Calculated properties

crystal & system & functional & remark & ε$_{∞}$,⊥ & high-frequency relative permittivity ε$_{∞}$ along c \\
\hline
wz-AlN with O impurities on 12.5% of anion lattice sites, compensated by vacancies on 4.17% of cation lattice sites & stress-free, Al46N42O6 cell & DFT (r2SCAN) & the same calculation in r2SCAN+rVV10 missed its lab check & 3.96 & 4.13 \\
wurtzite-type GaN with magnesium substituted on 6.25% and molybdenum on 2.08% of the cation sites & stress-free, one quasi-random Ga44Mg3MoN48 cell & DFT (PBEsol) & the same calculation in r2SCAN+rVV10 missed its lab check & 6.09 & 6.36 \\
wurtzite-type AlN with calcium substituted on 12.5% and titanium on 12.5% of the cation sites & stress-free, one quasi-random Al36Ca6Ti6N48 cell & DFT (PBEsol) & the same calculation in r2SCAN+rVV10 missed its lab check & 5.40 & 5.73 \\
wurtzite Al$_{0.67}$Sc$_{0.33}$N with 16.7% Y on the cation sublattice & (0001) film at -1% biaxial strain, one quasi-random Al24Sc16Y8N48 cell & r²SCAN+rVV10 & this method missed its lab check & 5.39 & 5.56 \\
Y-doped wurtzite Zn$_{0.67}$Mg$_{0.33}$O with Y on 8.33% of cation sites and charge-compensating vacancies on 4.17% of cation sites & stress-free, one quasi-random Zn26Mg16Y4O48 cell & DFT (PBEsol) & the same calculation in r2SCAN+rVV10 missed its lab check & 4.00 & 4.10 \\
wurtzite Al$_{0.75}$Sc$_{0.25}$N with charge-compensating vacancies on 2.08% of cation sites and 2.08% of N sites & stress-free, one quasi-random Al35Sc12N47 cell & DFT (r2SCAN) & the same calculation in r2SCAN+rVV10 missed its lab check & 4.80 & 5.07 \\
wurtzite AlN with B on 8.33% of the cation sites, with the dopants filling whole columns along c & stress-free, Al44B4N48 cell & DFT (r2SCAN) & the same calculation in r2SCAN+rVV10 missed its lab check & 4.25 & 4.43 \\
wurtzite GaN with Li on 8.33% of the cation sites and Hf on 16.7% of the cation sites & stress-free, one quasi-random Ga36Hf8Li4N48 cell & hybrid DFT (HSE06) & the same calculation in r2SCAN+rVV10 missed its lab check & 5.30 & 5.47 \\
wurtzite-type AlN with zinc substituted on 16.7% and zirconium on 16.7% of the cation sites & (0001) film at -1% biaxial strain, one quasi-random Al32Zn8Zr8N48 cell & r²SCAN+rVV10 & this method missed its lab check & 5.24 & 5.43 \\
wurtzite-type AlN with gallium substituted on 12.5% and lutetium on 12.5% of the cation sites & stress-free, one quasi-random Al36Ga6Lu6N48 cell & DFT (r2SCAN) & the same calculation in r2SCAN+rVV10 missed its lab check & 4.66 & 4.83 \\
wurtzite GaN with 25% Y on the cation sublattice & stress-free, one quasi-random Ga36Y12N48 cell & hybrid DFT (HSE06) & the same calculation in r2SCAN+rVV10 missed its lab check & 5.48 & 5.54 \\
wurtzite-type AlN with magnesium substituted on 4.17% and zirconium on 4.17% of the cation sites & stress-free, one quasi-random Al44Mg2Zr2N48 cell & DFT (PBEsol) & the same calculation in r2SCAN+rVV10 missed its lab check & 4.74 & 5.00 \\
wurtzite AlN with Cr on 4.17% of the cation sites & stress-free, one quasi-random Al46Cr2N48 cell & hybrid DFT (HSE06) & the same calculation in r2SCAN+rVV10 missed its lab check & 4.28 & 4.48 \\
wurtzite GaN with La on 16.7% of the cation sites & (0001) film at +2% biaxial strain, one quasi-random Ga40La8N48 cell & DFT (r2SCAN) & the same calculation in r2SCAN+rVV10 missed its lab check & 6.34 & 6.28 \\
wurtzite Al$_{0.67}$Sc$_{0.33}$N with 12.5% B on the cation sublattice & stress-free, one quasi-random Al26Sc16B6N48 cell & r²SCAN+rVV10 & this method missed its lab check & 5.20 & 5.34 \\
wurtzite-type GaN with zinc substituted on 16.7% and silicon on 16.7% of the cation sites & stress-free, one quasi-random Ga32Zn8Si8N48 cell & DFT (PBEsol) & the same calculation in r2SCAN+rVV10 missed its lab check & 5.79 & 6.00 \\